Simulation summary

Q: What does r2SCAN+rVV10 give for Ba2NdPaAs4 (space group P2/m)?
A: The electron effective mass along a direction 6° from [101̄] is 0.91 mₑ and the conduction-band effective mass normal to that direction is 0.28 mₑ.